{"compound": "Ca₆S₅Se", "space_group": "C2/m", "system": "P = 6 GPa", "method": "DFT-PBEsol", "wavenumber of the lowest-lying optical phonon at the Brillouin zone centre (negative if imaginary) [cm⁻¹]": 133.1, "average high-frequency dielectric constant": 5.595, "polarization-averaged long-wavelength refractive index": 2.365}
{"compound": "MgZnO₂", "space_group": "R3m", "system": "uniaxial strain ε = -4.5% along [112̄0]", "method": "PET-OMat-S+D3(BJ) (machine-learned potential)", "elastic strain energy [meV per atom]": 10.24, "σ (uniaxial, tension positive) [GPa]": -6.230}
{"compound": "InAl2P3", "space_group": "Immm", "method": "HSE03", "calculated band-gap energy [eV]": 0.0}
{"compound": "RbAlAsH", "space_group": "P3m1", "method": "DFT-HSE06", "remark": "doubtful", "harmonic mean of the directional hole effective masses [m_0]": 0.351}
{"compound": "KNa₂Sb", "space_group": "Fm3̄m", "method": "SevenNet-l3i5+D3(BJ) (machine-learned potential)", "E_form [eV per atom]": -0.5}
{"compound": "K₃AuS₂", "space_group": "R3̄c", "method": "SOGGA11", "average high-frequency dielectric constant": 3.280, "polarization-averaged long-wavelength refractive index": 1.811, "birefringence n_∥ − n_⊥ relative to the optic axis": 0.275}
{"compound": "CsBe4P3", "space_group": "P4/mmm", "method": "DFT-PBEsol", "incompressibility [GPa]": 57}
{"compound": "Li₂Sr₂BrCl₅", "space_group": "P1", "method": "MACE-MPA-0 (machine-learned potential)", "cell volume per atom [Å³/atom]": 27}
{"compound": "K₅H₄I", "space_group": "Immm", "method": "DFT-PBEsol", "remark": "doubtful", "electron effective mass m* [m_0]": 0.69}
{"compound": "Pb₂Zn₃S₃Te₂", "space_group": "R3m", "method": "DFT (LDA)", "calculated band-gap energy [eV]": 0.0}
{"compound": "BaSrPd₂P₂", "space_group": "P3̄m1", "method": "DFT-PBEsol", "remark": "doubtful: two programs disagree under PBEsol", "product of resistivity and electron mean free path along the c direction [10⁻¹⁶ Ω m²]": 79.44}
{"compound": "BeHg2S3", "space_group": "Imm2", "method": "DFT-PBEsol", "incompressibility [GPa]": 69}
{"compound": "ReTiMo₂Te₈", "space_group": "Pmm2", "method": "DFT-HSE06", "calculated band-gap energy [eV]": 0.0}
{"compound": "Ba2SeH2", "space_group": "I4/mmm", "method": "AFQMC", "cohesive energy (E_coh) [eV per atom]": 3.510}
{"compound": "K₃H₂F", "space_group": "Immm", "method": "DFT-r2SCAN", "unit-cell parameter a [Å]": 3.901, "cell parameter along the b axis [Å]": 5.508, "length of lattice vector c [Å]": 11.73, "mass per unit volume [g cm⁻³]": 1.823, "⟨d_NN⟩ [Å]": 2.723, "shortest K–neighbor distance in the first coordination shell [Å]": 2.691}
{"compound": "LaSn₂Ge₂", "space_group": "P3̄m1", "method": "DFT-HSE06", "calculated band-gap energy [eV]": 0.0}